Calculated properties

RuTeSe [P2_13], share: 6
functional: r2SCAN0 with 6% exact exchange
band gap Eg calculated with the r2SCAN0 hybrid functional at 6% Fock exchange: 0.90 eV